Calculated properties

Calculations on Mn₃Pt in #194 (uniaxial strain ∥ [11̄00]: +4.5%, transverse dimensions constant) with DFT-PBE (remark: doubtful: it includes the strain energy of another functional's geometry) yield an E_strain of -17.87 meV/atom. Calculations on Pb₃Ti₂SnO₉ in #99 ((001) in-plane biaxial strain of +0.75%) with DFT-HSE06 (remark: doubtful: it includes the strain energy of another functional's geometry) yield an E_strain of 1.601 meV/atom. With SevenNet-0 (machine-learned potential), we obtain for CeO in Fm-3m (-0.5% biaxial strain in the (111) plane) an E_strain of 0.476 meV/atom and an avg. in-plane stress (+ = tension) of -0.983 GPa. With DFT-PBEsol, we obtain for Cd₅S₂SeTe₂ in #160 (-1.5% uniaxial deformation along [0001]) an E_strain of 1.191 meV/atom and a uniaxial tensile stress (negative in compression) of -0.870 GPa. With DFT-PBEsol, we obtain for PtCuAsS₂ in #36 (-1.2% uniaxial deformation along [010]) an E_strain of 0.857 meV/atom and a uniaxial tensile stress (negative in compression) of -1.386 GPa. Calculations on Sc₂HfO₅ in #36 (-3.6% uniaxial deformation along [100]) with WC yield an E_strain of 10.96 meV/atom and a uniaxial tensile stress (negative in compression) of -7.287 GPa. Calculations on SrCaCo₂O₄ in #139 (+1.5% equibiaxial strain in (110), other strain components zero) with rigid-ion Morse (force field) (remark: doubtful: it relaxed to a cell whose proportions differ from the given one's by over 8%) yield an E_strain of 3.652 meV/atom and an avg. in-plane stress (+ = tension) of 2.838 GPa. With PBE+D3(BJ), we obtain for cubic LaAlO₃ (+1% equibiaxial strain in (001), other strain components zero) an E_strain of 2.970 meV/atom and an avg. in-plane stress (+ = tension) of 4.519 GPa. With DFT-PBEsol, we obtain for In2Ga2AlAs5 in Imm2 (+3.6% biaxial strain in the (001) plane) an E_strain of 16.91 meV/atom and an avg. in-plane stress (+ = tension) of 2.915 GPa. With MACE-MPA-0 (machine-learned potential), we obtain for Hf₆ZrTaN₈ in #42 ((100) in-plane biaxial strain of +2%) an E_strain of 15.08 meV/atom and an avg. in-plane stress (+ = tension) of 10.03 GPa. With SevenNet-0 (machine-learned potential), we obtain for CuSeO₄ in #63 (-0.75% uniaxial deformation along [100]) an E_strain of 0.220 meV/atom and a uniaxial tensile stress (negative in compression) of -0.742 GPa. Calculations on TiO₂(B) (+2.4% uniaxial deformation along [010]) with Buckingham (force field) yield an E_strain of 6.037 meV/atom and a uniaxial tensile stress (negative in compression) of 6.609 GPa.